Simulation summary

dissociative electron attachment to CuF(hexafluoroacetylacetonate) in the gas phase, giving CuF + the hexafluoroacetylacetonate anion, hfac: hexafluoroacetylacetonato | r2SCAN-D4//ωB97X-D3(BJ) (remark: not checked against measurements) | thermochemical threshold E<sub>th</sub>(0 K): -0.32 eV
gas-phase dissociative ionization e⁻ + TiCl3(NMe2) → TiCl3 + NMe2⁺ (rearranged) + 2 e⁻ | ωB97M-V//ωB97X-D3(BJ) (remark: not checked against measurements; unsure, as CCSD(T) disagrees) | thermochemical threshold E<sub>th</sub>(0 K): 8.65 eV
gas-phase dissociative ionization e⁻ + BH2(SMe) → BH2 + SMe⁺ (rearranged) + 2 e⁻ | ωB97M-V//ωB97X-D3(BJ) (remark: not checked against measurements) | thermochemical threshold E<sub>th</sub>(0 K): 12.67 eV
the gas-phase dissociative electron attachment e⁻ + TeMe(OSiMe3) → TeMe⁻ + OSiMe3 | ωB97M-V//ωB97X-D3(BJ) (remark: not checked against measurements) | thermochemical threshold E<sub>th</sub>(0 K): 1.10 eV
gas-phase dissociative ionization e⁻ + ScH(NMe2)2 → Sc(NMe2)2 + H⁺ + 2 e⁻ | r2SCAN-D4//ωB97X-D3(BJ) (remark: not checked against measurements) | thermochemical threshold E<sub>th</sub>(0 K): 16.70 eV
gas-phase dissociative ionization e⁻ + Mo(CO)5(NMe3) → Mo(CO)4(NMe3)⁺ (rearranged) + CO + 2 e⁻ | PBE0-D3(BJ)//ωB97X-D3(BJ) (remark: not checked against measurements) | thermochemical threshold E<sub>th</sub>(0 K): 8.74 eV
gas-phase dissociative ionization e⁻ + BMe2Ph → BMePh + CH3⁺ + 2 e⁻ | CCSD(T)//ωB97X-D3(BJ) (remark: not checked against measurements) | thermochemical threshold E<sub>th</sub>(0 K): 14.21 eV
gas-phase ion-pair formation e⁻ + Mo(PMe3)2 → Mo(PMe3)⁻ (as loosely held pieces) + PMe3⁺ + e⁻ | B2GP-PLYP-D3(BJ)//ωB97X-D3(BJ) (remark: not checked against measurements) | thermochemical threshold E<sub>th</sub>(0 K): 8.67 eV
gas-phase dissociative electron attachment e⁻ + TeH(NHtBu) → TeH + NHtBu⁻ | r2SCAN-D4//ωB97X-D3(BJ) (remark: not checked against measurements) | thermochemical threshold E<sub>th</sub>(0 K): 1.12 eV
the gas-phase ion-pair formation e⁻ + MnCp(C2Me2)(CO) → Mn(C2Me2)(CO)⁺ + Cp⁻ + e⁻, C2Me2: 2-butyne | ωB97M-V//ωB97X-D3(BJ) (remark: not checked against measurements; a ground state's spin is unsure) | thermochemical threshold E<sub>th</sub>(0 K): 7.15 eV
gas-phase dissociative ionization e⁻ + ScCl3(PMe3) → ScCl2(PMe3) + Cl⁺ + 2 e⁻ | r2SCAN-D4//ωB97X-D3(BJ) (remark: not checked against measurements) | thermochemical threshold E<sub>th</sub>(0 K): 18.52 eV
gas-phase dissociative ionization e⁻ + Hf(NiPr2)(OMe)3 → Hf(NiPr2)(OMe)2 + OCH3⁺ (rearranged) + 2 e⁻ | r2SCAN-D4//ωB97X-D3(BJ) (remark: not checked against measurements) | thermochemical threshold E<sub>th</sub>(0 K): 12.34 eV
gas-phase dissociative ionization e⁻ + GaMe(SMe) → GaMe + SMe⁺ (rearranged) + 2 e⁻ | CCSD(T)//ωB97X-D3(BJ) (remark: not checked against measurements) | thermochemical threshold E<sub>th</sub>(0 K): 9.66 eV
gas-phase dissociative electron attachment e⁻ + SnMe3(NiPr2) → SnMe2(NiPr2)⁻ + CH3 | r2SCAN-D4//ωB97X-D3(BJ) (remark: not checked against measurements) | thermochemical threshold E<sub>th</sub>(0 K): 0.82 eV
the gas-phase ion-pair formation e⁻ + Si(NMe2)2 → Si(NMe2)⁻ + NMe2⁺ (rearranged) + e⁻ | r2SCAN-D4//ωB97X-D3(BJ) (remark: not checked against measurements; a ground state's spin is unsure) | thermochemical threshold E<sub>th</sub>(0 K): 8.96 eV
the gas-phase dissociative electron attachment e⁻ + ScH(iPr)2 → Sc(iPr)2 + H⁻ | CCSD(T)//ωB97X-D3(BJ) (remark: not checked against measurements) | thermochemical threshold E<sub>th</sub>(0 K): 2.59 eV
gas-phase dissociative electron attachment e⁻ + MnCp(CO)(SMe2) → MnCp(SMe2)⁻ (as loosely held pieces) + CO | ωB97M-V//ωB97X-D3(BJ) (remark: not checked against measurements) | thermochemical threshold E<sub>th</sub>(0 K): 0.33 eV
gas-phase dissociative ionization e⁻ + PCl2(NEt2) → PCl(NEt2)⁺ + Cl + 2 e⁻ | CCSD(T)//ωB97X-D3(BJ) (remark: not checked against measurements) | thermochemical threshold E<sub>th</sub>(0 K): 9.85 eV
gas-phase dissociative ionization e⁻ + Mo(allyl)2 → Mo(allyl) + allyl⁺ + 2 e⁻ | CCSD(T)//ωB97X-D3(BJ) (remark: not checked against measurements; a ground state's spin is unsure) | thermochemical threshold E<sub>th</sub>(0 K): 11.37 eV
the gas-phase dissociative ionization e⁻ + MnCp(C2H4)(CO)2 → MnCp(CO)2 + C2H4⁺ + 2 e⁻ | PBE0-D3(BJ)//ωB97X-D3(BJ) (remark: not checked against measurements; the double hybrid and the other functionals disagree; a ground state's spin is unsure) | thermochemical threshold E<sub>th</sub>(0 K): 11.38 eV
the gas-phase dissociative ionization e⁻ + Hf(SMe)4 → Hf(SMe)3 + SMe⁺ (rearranged) + 2 e⁻ | B2GP-PLYP-D3(BJ)//ωB97X-D3(BJ) (remark: not checked against measurements) | thermochemical threshold E<sub>th</sub>(0 K): 12.04 eV
gas-phase dissociative electron attachment e⁻ + SbMe2(NiPr2) → SbMe2⁻ + NiPr2 | PBE0-D3(BJ)//ωB97X-D3(BJ) (remark: not checked against measurements) | thermochemical threshold E<sub>th</sub>(0 K): 1.30 eV
gas-phase ion-pair formation e⁻ + SbCl2(NHtBu) → SbCl2⁻ + NHtBu⁺ (rearranged) + e⁻ | r2SCAN-D4//ωB97X-D3(BJ) (remark: not checked against measurements; a ground state's spin is unsure) | thermochemical threshold E<sub>th</sub>(0 K): 5.82 eV
gas-phase dissociative electron attachment e⁻ + SiMe3(tBu) → SiMe3 + tBu⁻ | CCSD(T)//ωB97X-D3(BJ) (remark: not checked against measurements) | thermochemical threshold E<sub>th</sub>(0 K): 3.61 eV
gas-phase dissociative ionization e⁻ + Sc(NHMe)3 → Sc(NHMe)2⁺ + NHMe + 2 e⁻ | PBE0-D3(BJ)//ωB97X-D3(BJ) (remark: not checked against measurements) | thermochemical threshold E<sub>th</sub>(0 K): 9.32 eV
Cl-loss channel forming NbCl<sub>3</sub>(NCO)⁻ in DEA to gaseous NbCl<sub>4</sub>(NCO) | CCSD(T)//ωB97X-D3(BJ) (remark: not checked against measurements; a large triples correction) | thermochemical threshold E<sub>th</sub>(0 K): 0.39 eV
gas-phase dissociative electron attachment e⁻ + PhPO3H2 → C6H6O3P (SMILES [O]P(=O)(O)c1ccccc1) + H⁻, parent molecule: phenylphosphonic acid | CCSD(T)//ωB97X-D3(BJ) (remark: not checked against measurements) | thermochemical threshold E<sub>th</sub>(0 K): 4.19 eV
gas-phase dissociative electron attachment e⁻ + AlMe2(NEt2) → AlMe2 + NEt2⁻ | CCSD(T)//ωB97X-D3(BJ) (remark: not checked against measurements) | thermochemical threshold E<sub>th</sub>(0 K): 3.39 eV
gas-phase dissociative ionization e⁻ + V(OH)(OEt)3 → V(OH)(OEt)2⁺ + OEt + 2 e⁻ | PBE0-D3(BJ)//ωB97X-D3(BJ) (remark: not checked against measurements; a structure keeps a stray imaginary mode) | thermochemical threshold E<sub>th</sub>(0 K): 10.05 eV
gas-phase dissociative ionization e⁻ + AlCl2(iPr-amd) → AlCl2⁺ + iPr-amd + 2 e⁻, iPr-amd: N,N'-diisopropylacetamidinato | r2SCAN-D4//ωB97X-D3(BJ) (remark: not checked against measurements) | thermochemical threshold E<sub>th</sub>(0 K): 13.14 eV
gas-phase dissociative ionization e⁻ + YCl2(OtBu) → YCl(OtBu) + Cl⁺ + 2 e⁻ | r2SCAN-D4//ωB97X-D3(BJ) (remark: not checked against measurements) | thermochemical threshold E<sub>th</sub>(0 K): 18.31 eV
the gas-phase dissociative ionization e⁻ + Si(NMe2)3(OiPr) → Si(NMe2)2(OiPr) + NMe2⁺ (rearranged) + 2 e⁻ | B2GP-PLYP-D3(BJ)//ωB97X-D3(BJ) (remark: not checked against measurements) | thermochemical threshold E<sub>th</sub>(0 K): 10.00 eV